Calculated properties

1. Ca2CdZnTe2Se2 (Pmm2): DFT (PBEsol) lowest optical phonon at the zone centre (negative if imaginary) 24.18 cm⁻¹
2. Ba6SrCa2Zn3 (Cmm2): PET-MAD-S 1.6 (machine-learned potential) lowest optical phonon at the zone centre (negative if imaginary) 37.24 cm⁻¹
3. Ca4OS3 (Pmn21): r2SCAN meta-GGA lowest optical phonon at the zone centre (negative if imaginary) 44.20 cm⁻¹
4. aluminum phosphide (P4₂/mnm), under uniaxial strain of +1.5% in the [001] direction: r2SCAN meta-GGA lowest optical phonon at the zone centre (negative if imaginary) 55.52 cm⁻¹, mean lattice thermal conductivity at 300 K 55.75 W/(m K), lattice thermal conductivity across the c axis at 300 K 46.51 W/(m K), lattice thermal conductivity along the c axis at 300 K 74.24 W/(m K), mean lattice thermal conductivity at 300 K with a single isotope of each element 55.75 W/(m K) [experiment: unstrained AlP (F-43m): thermal conductivity = 0.9 W/(cm K) (300 K); unstrained AlP (sphalerite, F-43m): thermal conductivity = 92 W/(m K) (300 K)]